DFT results

| Crystal | Space group | Case | Functional | Remark | Result |
|---|---|---|---|---|---|
| GaAl4N5 | I-4 | (100) surface, 3.5 Å film | LDA | - | electron affinity (EA) 5.11 eV |
| Mg2ZnO3 | Cmc2_1 | (110) face, 9.8 Å film | PBEsol | - | surface energy 1.26 J/m2 |
| La3Ag3In | P-1 | - | SevenNet-0 (machine-learned potential) | - | K0 50 GPa |
| NbRuCu | I4mm | - | r2SCAN | - | DOS within ~0.4 eV of EF 0.625 states/eV per atom |
| Sc3Pt2Sn3 | P-62m | (10-10) surface, 19.3 Å film | r2SCAN | - | ⟨dNN⟩ 2.794 Å; extent of the slab's atomic coordinates along the surface normal 17.63 Å; smallest interatomic separation 2.696 Å |
| 2H-MoS2 | - | Cu substituting for Mo (CuMo), 25% Cu | rVV10 | doubtful | total magnetic moment per cell 0.157 μ_B; maximum spin magnetic moment on a single atom 0.044 μ_B |
| Ga6N3PAs2 | P31m | - | r2SCAN | - | average volume per atom 16.4 Å³ per atom |
| AcOCl | P4/nmm | (100) face, 4.2 Å film | PBEsol | - | calculated band-gap energy 4.33 eV |
| NbF4 | I4/mmm | nanosheet, 1 layer | LDA | doubtful: the average over energy may be far from the value at the Fermi level itself, and can even change the other way | DOS within ~0.2 eV of EF 0.564 states/eV per atom |
| MgLaPt | P4/nmm | (100) face, 4.2 Å film | HSE06 | doubtful: it includes the strain energy of another functional's geometry | surface energy 0.71 J/m2 |
| Hf3Zr2C2N3 | I4mm | (110) face, 6.8 Å film | HSE06 | - | calculated band-gap energy 0.00 eV |
| CrRu2 | C2/m | (001) face, 6.0 Å film | PBEsol | - | surface energy 3.46 J/m2 |
| SrCa3Ag2Pd2 | P-4m2 | - | MACE-MPA-0 (machine-learned potential) | - | K0 38 GPa |
| SnSi6 | C2/m | - | AM05 | - | calculated E_LUMO − E_HOMO 0.000 eV |
| Ca2CdBi2 | Cmc21 | - | MACE-MPA-0 (machine-learned potential) | - | G_Hill 18.65 GPa; Hill-averaged Young's modulus 47.40 GPa; Hill-averaged Poisson ratio 0.271; polycrystalline longitudinal elastic wave velocity vl 3.023 km s⁻¹; vt (polycrystal) 1.696 km s⁻¹; elastic-constant Debye temperature TD 178.4 K |
| SrCaSi4 | P-3m1 | - | r2SCAN | - | DOS within ~0.4 eV of EF 0.170 states/eV per atom |